r²SCAN+rVV10 gives Al+Ta co-substituted HfO$_2$ with the tetragonal P42/nmc structure (cation-site fractions: 3.12% Al, 3.12% Ta) (stress-free, one quasi-random Hf30AlTaO64 cell) (remark: the tetragonal cell is distorted, and is tetragonal only on average) an ECN(Al) of 4.0, a mean bond length around Al of 1.814 Å, an ECN(Hf) of 6.4, a mean bond length around Hf of 2.122 Å, an ECN(Ta) of 5.4 and a mean bond length around Ta of 1.976 Å.
r²SCAN+rVV10 predicts that the reaction B2H6(g) → BH3* + BH3(g) (dissociative adsorption) at the two atoms of one dimer (bare Ge and bare Ge) on otherwise Cl-terminated Ge(001)-(2×1) (2.56 nm² cell) (remark: not checked against measurements) has a reactant adsorption energy (negative if bound) of -0.55 eV and a reaction energy with both reactants and products at infinite separation of 0.66 eV.
harmonic transition-state theory on r²SCAN+rVV10//rev-vdW-DF2 gives *MoH$_2$ + *H → *MoH + *H$_2$ over Mo/N-terminated β-phase Mo$_2$N(001) (remark: the same calculation in rev-vdW-DF2 missed its lab check on barriers) a log10 of the forward rate coefficient in s⁻¹ per surface site at 200 °C, for unit coverages of the reactants of 2.8, a log10 of the forward rate coefficient in s⁻¹ per surface site at 300 °C, for unit coverages of the reactants of 4.8, a log10 of the forward rate coefficient in s⁻¹ per surface site at 400 °C, for unit coverages of the reactants of 6.1 and a base-10 logarithm of the per-site reverse rate constant in s⁻¹ at 300 °C and unit coverages of 13.1.
r²SCAN on r²SCAN+rVV10 geometries predicts that a C atom (in a molecule with no bond to the surface; bonded to 2 O and C) of intact adsorbed CF3COOH on silanol-terminated SiO$_2$ (α-cristobalite, (101) face) with 4.9 single ≡Si–OH sites per nm² (coverage 0.61 per nm²) has a Bader charge on C in the ground state of 1.75 e.
TASK predicts that near-interface N vacancy in Si$_3$N$_4$/Si(111) (5.1 Å into the amorphous Si3N4 from interface 2, at a site bonded to 3 Si) (remark: one site in one model; not converged with the cell's size; the same calculation in HSE06 missed its lab check) has an effective correlation energy U_eff at charge state 0 of -1.26 eV.
HSE06 gives V_O in amorphous In-Ga-Zn-O (In:Ga:Zn = 3:2:1 at. ratio) (174-atom sample no. 5, Fermi level at the conduction band minimum, against ½O2) (remark: a learned potential made the glass; not checked against measurements) a minimum formation energy among the sites for charge +2 of 2.21 eV and a minimum formation energy among the sites for charge 0 of 2.36 eV.
r²SCAN gives Al2O3 (R-3c) (corundum-type structure, in tension along [2-1-13], other stresses relaxed) an elastic strain energy per atom under a tensile strain of 1% of 1.1 meV/atom, an elastic strain energy per atom under a tensile strain of 2.5% of 6.8 meV/atom, an elastic strain energy per atom under a tensile strain of 5% of 25.9 meV/atom, an elastic strain energy per atom under a tensile strain of 7.5% of 54.6 meV/atom, an elastic strain energy per atom under a tensile strain of 8.8% of 71.2 meV/atom and an elastic strain energy per atom under a tensile strain of 10% of 88.4 meV/atom.
HSE06 band edges on the r²SCAN+rVV10 line-up predicts that a ferroelectric orthorhombic (Pca2_1) HfO$_2$ (001) film sandwiched between short-circuited LaO-terminated LaNiO$_3$(001) electrodes (8 cation planes thick, cubic perovskite LaNiO3 strained to fit the film, abrupt single-domain model, polarization counted from cubic fluorite) (remark: this method missed its lab check; the electrode is strained by up to 6.6%; an electrode reconstructed) has an n-type SBH (polarization away from the interface) of 3.70 eV, an n-type Schottky barrier with polarisation pointing towards the interface of 3.40 eV, a hole barrier Φ$_h$ at the interface with negative bound polarization charge of 2.39 eV and a p-type Schottky barrier with polarisation pointing towards the interface of 2.70 eV.
scalar-relativistic PBE0 gives the Ar + Cd system (two neutral atoms in free space) (lowest electronic state found, relative to the separate atoms) (remark: not checked against measurements) an interatomic potential at 3.5 Å of 0.039 eV.
HSE06//r²SCAN+rVV10 predicts that the reaction O(surface) + 2 HCl(g) → 2 Cl(surface) + H2O(g) on initially clean m-HfO$_2$($\bar{1}$11) after O → 2 Cl exchange at 6.9 O sites per nm² (1.31 nm² cell) (remark: not checked against measurements; a rebuilt layer, which a real surface needn't reach) has an average ΔE of reaction over the coverage range from zero to the present coverage of -0.60 eV and an average ΔE of reaction over the coverage range from 5.3 per nm² to the present coverage of 0.33 eV.
PBEsol on r²SCAN+rVV10 geometries gives a Ruddlesden-Popper Sr$_3$Ti$_2$O$_7$ supercell (2 f.u.) containing 1 La on the Sr sublattice and 1 Sc on the Ti sublattice (lowest arrangement found, stress-free, space group P1, the ideal Ruddlesden-Popper cell's axes a ≤ b) (remark: not checked against measurements) a mean Born dynamical charge of oxygen in the a direction of -2.88 e, an average O Born charge Z* parallel to b of -2.88 e and an average dynamical effective charge of oxygen in the c direction of -2.71 e.
ωB97X-D3(BJ) predicts that the reactant complex of the gas-phase silylation AlH(CH3)2 + SiH2Cl2 → AlH(SiHCl2)(CH3) + CH4 (singlet) has an entropy minus the summed entropies of the isolated reactants, all at 1 bar and 298 K of -152.9 J/(mol K), an Al–Cl bond length (additional bond between the reactants) of 2.50 Å, a bond order (Mayer) of the additional Al···Cl bonding interaction between the reactants of 0.34, a H–Si bond length (additional bond between the reactants) of 2.33 Å, a bond order (Mayer) of the additional H···Si bonding interaction between the reactants of 0.16 and a sum of Hirshfeld atomic charges Σq over the fragment from reactant 1 of -0.13 e.